Calculated properties

crystal  symmetry  functional  volume [Å³ per atom]
iridium palladium nickel silicide (IrPd₂NiSi₄)  Pm  DFT (PBEsol)  13.8
Nb-Co-Sn compound Nb₂Co₃Sn₂  R3m  DFT (PBEsol)  15.4
Ti-Mo compound TiMo₇  Cmmm  DFT (PBEsol)  15.4
Sc-Ir-Co-Ga compound Sc₂IrCoGa₄  Amm2  r2SCAN meta-GGA  16.1